Calculated properties

We ran MACE-MPA-0 (machine-learned potential) on In3GaSb3P (Pm, #6) and found that its Hill shear modulus is 19.48 GPa, its VRH-averaged elastic modulus E is 51.18 GPa, its ω_max(Γ) of the simulation cell is 285.2 cm-1, its alloy formation enthalpy from the Amm2 parent compounds In3GaSb4 and In3GaP4 is 29.61 meV atom⁻¹, its isotropic Poisson ratio (VRH) is 0.314 and its empirically estimated Vickers hardness is 2.942 GPa.

We ran DFT (PBE) on ScGaAlN3 (P3m1) and found that its Hill shear modulus is 74.36 GPa, its VRH-averaged elastic modulus E is 193.3 GPa, its elastic modulus C11 is 277.6 GPa and its elastic modulus C12 is 105.1 GPa.